First-principles data

## Rh2CoScC (#123)
r²SCAN results
DOS at E_F: 0.28 per eV per atom

## AlPdNiZr (#164)
r²SCAN results
DOS at E_F: 0.63 per eV per atom

## SrAgAl3 (Cmcm)
r²SCAN results
DOS at E_F: 0.34 per eV per atom

## perovskite-type Rh3YB (#221)
r²SCAN results
DOS at E_F: 0.60 per eV per atom

## Ag3CsBr6 (#1)
r2SCAN+rVV10 results
DOS at E_F: 0.11 per eV per atom

## CuNi4W (#12)
r²SCAN results
DOS at E_F: 0.84 per eV per atom

## AgBaTeSe3 (#11)
r2SCAN+rVV10 results
DOS at E_F: 0.20 per eV per atom

## Ir5Ru4 (#139)
r²SCAN results
DOS at E_F: 0.87 per eV per atom

## Au4PdMg2 (#139)
r²SCAN results
DOS at E_F: 0.27 per eV per atom

## Pd4Zn8In (Pmm2)
r²SCAN results
DOS at E_F: 0.34 per eV per atom

## InZn3Au4Ba2 (#115)
r²SCAN results
DOS at E_F: 0.45 per eV per atom

## Al3CuNd (#107)
r²SCAN results
DOS at E_F: 0.25 per eV per atom

## Heusler SnCo2Sc
r²SCAN results
DOS at E_F: 0.26 per eV per atom

## Pt8CuGa2 (C2/m)
r²SCAN results
DOS at E_F: 0.74 per eV per atom

## Sc3Ni2Al (P4/mmm)
r²SCAN results
DOS at E_F: 0.61 per eV per atom

## V3Te4Se2 (C2/m)
r2SCAN+rVV10 results
DOS at E_F: 0.35 per eV per atom

## Zr6Co7Al16 (Fm-3m)
r²SCAN results
DOS at E_F: 0.46 per eV per atom

## Al8Co2Nd (#55)
r²SCAN results
DOS at E_F: 0.36 per eV per atom

## La3Ir4Si4 (Immm)
r²SCAN results
DOS at E_F: 0.50 per eV per atom

## AlMo2Sc (#216)
r²SCAN results
DOS at E_F: 0.044 per eV per atom

## CuPt4Ba2Ge3 (#115)
r²SCAN results
DOS at E_F: 0.51 per eV per atom

## Be17Hf2 (#166)
r²SCAN results
DOS at E_F: 0.16 per eV per atom

## BiCa2As (#123)
r2SCAN+rVV10 results
DOS at E_F: 0.40 per eV per atom

## BiSb3 (#166)
r2SCAN+rVV10 results
DOS at E_F: 0.075 per eV per atom